1. Sr3TaVO8 (space group R3m), on the lattice of Sr3VAsO8: HISS calculated minimum direct energy gap 6.475 eV